{"formula": "Zr4CN2", "sg": "No. 139", "xc": "DFT-r2SCAN", "computed electronic band gap [eV]": 0.0}
{"formula": "RuPt3Ni2", "sg": "P3m1", "xc": "DFT-HSE06", "computed electronic band gap [eV]": 0.0}
{"formula": "Li4HgP2", "sg": "No. 166", "xc": "PBE0", "computed electronic band gap [eV]": 1.7}
{"formula": "Ti2SiPTe2", "sg": "No. 115", "xc": "HSE06+D3(BJ)", "computed electronic band gap [eV]": 0.0}
{"formula": "Rb4GaBr5", "sg": "I4", "case": "on the lattice of K4GaBr5", "xc": "DFT-HSE06", "computed electronic band gap [eV]": 4.2}
{"formula": "Rb2InBiI6", "sg": "No. 146", "case": "under an applied pressure of 4 GPa", "xc": "DFT-HSE06", "computed electronic band gap [eV]": 1.6}
{"formula": "CaInICl2", "sg": "No. 36", "xc": "evGW@r2SCAN", "computed electronic band gap [eV]": 5.2}
{"formula": "HfCu5Al4", "sg": "No. 123", "xc": "DFT (LDA)", "computed electronic band gap [eV]": 0.0}
{"formula": "RbAgSiF6", "sg": "P312", "xc": "rSCAN", "computed electronic band gap [eV]": 3.9}
{"formula": "Sc3C2", "sg": "P-3m1", "case": "at 15 GPa", "xc": "rev-vdW-DF2", "computed electronic band gap [eV]": 0.0}
{"formula": "Mg2KGaS4", "sg": "No. 121", "xc": "PBE0", "computed electronic band gap [eV]": 4.5}
{"formula": "Li3NbSe2Te2", "sg": "No. 35", "xc": "DFT-HSE06", "computed electronic band gap [eV]": 2.5}